Within r2SCAN, LiTb<sub>3</sub>SnTe<sub>3</sub> [Pm-3m] (temperature: 300) is found to have a thermopower of the undoped material at room temperature agreed on by both scattering models of -7 μV K⁻¹.